Simulation summary

We ran DFT-r2SCAN on CaTi4(PO4)6 in R-3 (at 300 K) and found that its 90% thermal conductivity accumulation frequency is 321 cm⁻¹.
We ran DFT-r2SCAN on Ga₅La₃O₁₂ in #230 (absolute temperature 600 K) and found that its 50% thermal conductivity accumulation frequency is 44 cm⁻¹ and its 90% thermal conductivity accumulation frequency is 101 cm⁻¹.
We ran DFT-r2SCAN on Zn₄B₆O₁₂Te in #217 (absolute temperature 600 K) and found that its 50% thermal conductivity accumulation frequency is 58 cm⁻¹ and its 90% thermal conductivity accumulation frequency is 586 cm⁻¹.
We ran DFT-r2SCAN on grossular (Al₂Ca₃Si₃O₁₂) (absolute temperature 300 K) and found that its 50% thermal conductivity accumulation frequency is 75 cm⁻¹ and its 90% thermal conductivity accumulation frequency is 221 cm⁻¹.
We ran DFT-r2SCAN on skutterudite IrP₃ (absolute temperature 300 K) and found that its 50% thermal conductivity accumulation frequency is 60 cm⁻¹ and its 90% thermal conductivity accumulation frequency is 132 cm⁻¹.
We ran r²SCAN+U on silver jarosite (AgFe₃S₂O₁₄H₆) (absolute temperature 300 K) and found that its 50% thermal conductivity accumulation frequency is 90 cm⁻¹ and its 90% thermal conductivity accumulation frequency is 372 cm⁻¹.
When SrAl₂O₇B₂ in #167 (absolute temperature 300 K) is calculated with DFT-r2SCAN, the 50% thermal conductivity accumulation frequency is 83 cm⁻¹ and the 90% thermal conductivity accumulation frequency is 292 cm⁻¹.
When CaB₄O₆F₂ in #2 (absolute temperature 300 K) is calculated with DFT-r2SCAN, the 50% thermal conductivity accumulation frequency is 93 cm⁻¹.